Within r2SCAN with HSE06 band edges, Siᵢ in tetragonal InAlP₂ (P4̄m2) (chemical potentials referenced to the elemental phases) (remark: a lower state may be missing; not checked against measurements) is found to have an energy of defect formation with the Fermi level at the gap centre of 3.80 eV and a defect charge state q (EF at midgap) of 2 e.